First-principles data

When gallium incorporated on the titanium sublattice (GaTi) in anatase TiO2 in I41/amd (1 in 10) is calculated with revPBE (remark: doubtful: it includes the strain energy of another functional's geometry), the substitution energy is 6.18 eV.

When aluminum incorporated on the silicon sublattice (AlSi) (site 2 of 3) in PbSiC2 in P3m1 (1 in 9) is calculated with SCAN (remark: doubtful: it includes the strain energy of another functional's geometry), the substitution energy is -0.15 eV.

We ran r²SCAN+rVV10 on Mg substituting for Si (site 3 of 5) in Sn3Si5 in P3m1 (1 in 20) (remark: doubtful: it includes the strain energy of another functional's geometry) and found that its substitution energy is 1.15 eV.

When bismuth incorporated on the germanium sublattice (BiGe) in GeSi2N4 in Cc (1 in 4) is calculated with DFT-PBEsol, the substitution energy is 4.71 eV.

We ran RPBE on carbon incorporated on the nitrogen sublattice (C_N) (next to 3 Ti and 3 V) in VZrTiN3 in P3m1 (1 in 12) (remark: doubtful: it includes the strain energy of another functional's geometry) and found that its substitution energy is 1.03 eV.

When silicon incorporated on the carbon sublattice (SiC) in Zr3CN2 in P-1 (1 in 4) is calculated with DFT-PBEsol (remark: doubtful: it includes the strain energy of another functional's geometry), the substitution energy is 3.54 eV.

We ran DFT-PBE on scandium incorporated on the zirconium sublattice (ScZr) in ordered Hf0.5Zr0.5 in P-6m2 (1 in 18) and found that its substitution energy is -0.12 eV.

When As substituting for Se (site 1 of 3) in InGa3Se3S in P3m1 (1 in 12) is calculated with PBE+D3(BJ), the substitution energy is 1.48 eV.